Calculated properties

## Cu6GaPb (space group Pmm2), -3% uniaxial strain along [100]
r2SCAN results
DOS within ~0.2 eV of E_F: 0.275 states/eV per atom

## AuCu9Ga2 (space group P3m1)
AM05 results
remark: doubtful
DOS within ~0.4 eV of E_F: 0.318 states/eV per atom

## rock salt GaSb
RPBE results
V/N: 25.7 Å³ per atom

## Al3NO3 (space group R-3m), -1% uniaxial strain along [0001]
PET-OMat-S+D3(BJ) (machine-learned potential) results
ΔE vs. the undeformed cell: 1.243 meV atom⁻¹
uniaxial tensile stress (negative in compression): -4.361 GPa